Q: What does PBEsol give for a neutral native Cd interstitial in Zn<sub>2</sub>CdO<sub>3</sub> (space group No. 36) (24-site supercell, all Δμ = 0 relative to the elemental phases)?
A: The formation energy is 3.18 eV.

Q: What does PET-OMAD-S (machine-learned potential) give for neutral antisite Ga on the Al sublattice in AlGaMgSe<sub>4</sub> (space group No. 82) (35-site supercell, all Δμ = 0 relative to the elemental phases)?
A: The formation energy is 0.63 eV.

When Mg (P63/mmc) is measured, the vacancy formation energy is 0.9 eV.
Q: What does PET-MAD-S 1.6 (machine-learned potential) give for a neutral lattice vacancy in hcp magnesium (36-site supercell, all Δμ = 0 relative to the elemental phases)?
A: The formation energy is 0.93 eV.

Task: estimate the PET-OMAD-S (machine-learned potential) result for neutral antisite Si on the Al sublattice in AlLaSi (space group No. 109) (30-site supercell, all Δμ = 0 relative to the elemental phases).
Answer: formation energy -0.25 eV

Task: estimate the optB88-vdW result for a neutral missing Au atom in Au<sub>2</sub>SrO<sub>4</sub> (space group No. 88) (28-site supercell, all Δμ = 0 relative to the elemental phases) (remark: doubtful: it includes the strain energy of another functional's geometry).
Answer: formation energy 4.34 eV

Task: estimate the PET-OMat-S (machine-learned potential) result for neutral antisite Te on the Ag sublattice in silver antimony telluride (AgSbTe<sub>2</sub>) (space group No. 166) (28-site supercell, all Δμ = 0 relative to the elemental phases).
Answer: formation energy 0.45 eV

Task: estimate the PBE result for a neutral missing C atom (site 1 of 2) in Si<sub>2</sub>CGe (space group No. 156) (32-site supercell, all Δμ = 0 relative to the elemental phases) (remark: doubtful).
Answer: formation energy -1.20 eV

Q: What does PBE give for a neutral missing Te atom in PtSeTe (space group No. 156) (27-site supercell, all Δμ = 0 relative to the elemental phases) (remark: doubtful: it includes the strain energy of another functional's geometry)?
A: The formation energy is 1.75 eV.

Task: estimate the PET-OMat-S (machine-learned potential) result for a neutral S vacancy in wurtzite CdS (space group P63mc) (36-atom cell, S-rich).
Answer: formation energy 2.67 eV

Task: estimate the PBEsol result for a neutral Al vacancy in Ga2AlPSb2 (space group P3m1) (24-atom cell, from the pure elements) (remark: doubtful: it includes the strain energy of another functional's geometry).
Answer: formation energy 2.55 eV

Task: estimate the LDA result for a neutral missing Li atom in Ga<sub>2</sub>PdLi (space group No. 225) (32-site supercell, all Δμ = 0 relative to the elemental phases) (remark: doubtful: it includes the strain energy of another functional's geometry).
Answer: formation energy 0.80 eV

Q: What does PET-OMAD-S (machine-learned potential) give for a neutral missing C atom (site 1 of 2) in Si<sub>6</sub>C<sub>5</sub>Ge (space group No. 157) (36-site supercell, all Δμ = 0 relative to the elemental phases)?
A: The formation energy is 3.29 eV.

Q: What does PBE+D3 give for neutral antisite Cd on the Sn sublattice (site 2 of 2) in Sn<sub>2</sub>CdMgO<sub>6</sub> (space group No. 146) (40-site supercell, all Δμ = 0 relative to the elemental phases) (remark: doubtful: it includes the strain energy of another functional's geometry)?
A: The formation energy is 4.74 eV.

Task: estimate the LDA result for neutral antisite P on the As sublattice (site 2 of 2) in In<sub>5</sub>P<sub>2</sub>As<sub>2</sub>Sb (space group No. 8) (30-site supercell, all Δμ = 0 relative to the elemental phases).
Answer: formation energy 0.01 eV

Q: What does r²SCAN give for a neutral W vacancy in WB (space group C2/c) (32-atom cell, B-rich) (remark: doubtful: it includes the strain energy of another functional's geometry)?
A: The formation energy is 0.33 eV.

Task: estimate the PBE result for a neutral missing Cd atom in ZnCdSe<sub>2</sub> (space group No. 26) (32-site supercell, all Δμ = 0 relative to the elemental phases) (remark: doubtful).
Answer: formation energy 3.17 eV

Q: What does PET-OMat-S (machine-learned potential) give for a neutral Al-on-Ga antisite (site 1 of 3) in In2Ga3Al3N8 (space group Pm) (32-atom cell, from the pure elements)?
A: The formation energy is -1.77 eV.

Task: estimate the PET-OMat-S (machine-learned potential) result for a neutral Co-on-Cu antisite in CoNiCu (space group P3m1) (27-atom cell, from the pure elements).
Answer: formation energy 0.16 eV

Task: estimate the r²SCAN result for neutral H at an interstitial site in VHfN<sub>2</sub> (space group No. 187) (32-site supercell, all Δμ = 0 relative to the elemental phases).
Answer: formation energy 0.44 eV

Task: estimate the r²SCAN result for a neutral missing Ta atom in TaTeF<sub>2</sub> (space group No. 123) (32-site supercell, all Δμ = 0 relative to the elemental phases) (remark: doubtful: it includes the strain energy of another functional's geometry).
Answer: formation energy -0.89 eV

Q: What does PBE+D3 give for neutral H at an interstitial site in InAl<sub>3</sub> (space group No. 166) (36-atom supercell at -1.5% equibiaxial strain parallel to (111), In-rich growth conditions) (remark: doubtful: it includes the strain energy of another functional's geometry)?
A: The formation energy is 0.49 eV.

Task: estimate the PW91 result for a neutral missing Al atom (site 3 of 3) in Al<sub>5</sub>Mo (space group No. 182) (Al-rich case, periodic cell with 36 atoms) (remark: doubtful: it includes the strain energy of another functional's geometry).
Answer: formation energy 1.92 eV

Task: estimate the PBEsol result for a neutral missing Cd atom in Zn<sub>2</sub>CdMgS<sub>4</sub> (space group No. 38) (32-site supercell, all Δμ = 0 relative to the elemental phases).
Answer: formation energy 3.91 eV

Task: estimate the PBEsol result for a neutral native In interstitial in In<sub>3</sub>SbBi<sub>2</sub> (space group No. 25) (24-site supercell, all Δμ = 0 relative to the elemental phases).
Answer: formation energy 1.03 eV